Y3PdZn3Si2 in P-62m | r²SCAN | volume per atom: 19 Å³ per atom
AgAl3As2Te2 in P-4m2, +1.6% equibiaxial strain in (100) | GGA-PBEsol | theoretical E_g: 0.6 eV
BaMg2As2 in I4/mmm | GGA-PBEsol | Hill-averaged shear modulus G_H: 23.78 GPa | Young's modulus (Voigt–Reuss–Hill average): 60.56 GPa | elastic stiffness coefficient c11: 102.6 GPa | elastic stiffness coefficient c12: 13.98 GPa | elastic stiffness coefficient c13: 25.59 GPa
ordered SrMg0.5Zn0.5 in P4/mmm, +2.25% shear, axes [100] and [001] | MN15-L | theoretical E_g: 0.0 eV